First-principles data

We ran HSE06 on CaGeO3 [I41/a] and found that its computed Eg (direct) is 4.65 eV and its computed band gap with SOC is 4.58 eV.
We ran HSE06 on GeTe4 [I-42d] and found that its computed Eg (direct) is 1.19 eV.
We ran HSE06 on Cu2ZnBSe3Cl [Pmn2_1, no. 31] and found that its computed Eg (direct) is 2.16 eV.
When LaZrNbO6 [P312, no. 149] is calculated with PBE0, the computed Eg (direct) is 6.23 eV, the computed band gap with SOC is 6.12 eV, the ρ_calc is 5.40 g/cm³ and the decomposition energy ΔEd (compound minus competing phases) is 62 meV atom⁻¹.